| Compound | Space group | Theory | Result |
|---|---|---|---|
| Cu₄Cd₂SiGeS₈ | Pm | r2SCAN+D3(BJ)-ATM | formation energy per atom -0.6 eV per atom |
| CoAlF5 | Immm | vdW-DF2 | net spin moment 0.4 Bohr magnetons per atom |